{"formula": "Ba2CaMoO6", "sg": "Fm-3m", "case": "(110) surface plane, 8.8-Å-thick slab", "xc": "PW91", "ionization potential [eV]": 4.88}
{"formula": "ordered Si0.5Ge0.5", "sg": "P-6m2", "case": "(0001) surface plane, H-capped slab of thickness 6.5 Å", "xc": "r2SCAN meta-GGA", "ionization potential [eV]": 4.73}
{"formula": "ordered PbSe0.5Te0.5", "sg": "R-3m", "case": "(11-20) surface plane, 4.4-Å-thick slab", "xc": "r2SCAN meta-GGA", "ionization potential [eV]": 4.90}
{"formula": "CaCdF4", "sg": "Pmmn", "case": "(100) surface plane, 7.8-Å-thick slab", "xc": "GGA-PBE", "ionization potential [eV]": 7.05}
{"formula": "Si2CGe", "sg": "Cm", "case": "(010) surface plane, 8.5-Å-thick slab", "xc": "GGA-PBEsol", "ionization potential [eV]": 4.95}
{"formula": "TiPtSiGe", "sg": "Pmn21", "case": "(100) surface plane, 3.6-Å-thick slab", "xc": "GGA-PBE", "ionization potential [eV]": 4.07}
{"formula": "ZrSn2S6", "sg": "C2/m", "case": "atomically thin sheet, 1L", "xc": "DFT-LDA", "ionization potential [eV]": 6.79}
{"formula": "ordered In0.75Ga0.25Te", "sg": "Pm", "case": "atomically thin sheet, thickness of 3 layers", "xc": "PBEsol+D3(BJ)", "remark": "doubtful", "ionization potential [eV]": 4.98}
{"formula": "orthorhombic zinc silicon nitride", "sg": "Pna21", "case": "(100) surface plane, 10.5-Å-thick slab", "xc": "GGA-PBE", "ionization potential [eV]": 5.63}
{"formula": "W4S3O5", "case": "neutral sulfur vacancy (site 1 of 2) in a sheet, 36-site supercell", "xc": "GGA-PBEsol", "remark": "doubtful", "ionization potential [eV]": 5.24}
{"formula": "Hf2ZrS6", "sg": "C2/m", "case": "sheet, 2 layers", "xc": "HSE06@PBE", "ionization potential [eV]": 6.88}
{"formula": "SnBiSbTe4", "sg": "R3m", "case": "atomically thin sheet, thickness of 2 layers", "xc": "r²SCAN+rVV10", "remark": "doubtful", "ionization potential [eV]": 4.96}
{"formula": "NaSnP", "sg": "P63mc", "case": "(11-20) surface, 3.9 Å film", "xc": "PBE0@PBE", "ionization potential [eV]": 4.53}
{"formula": "Sc2AlN3", "sg": "P-3m1", "case": "(10-10) surface plane, 8.1-Å-thick slab", "xc": "GGA-PBEsol", "ionization potential [eV]": 3.97}
{"formula": "PbSnS2", "sg": "Amm2", "case": "sheet, 2 layers", "xc": "r²SCAN+rVV10", "remark": "doubtful", "ionization potential [eV]": 3.44}
{"formula": "silicon", "case": "(110) surface plane, H-capped slab of thickness 5.8 Å", "xc": "GGA-PBEsol", "ionization potential [eV]": 4.85}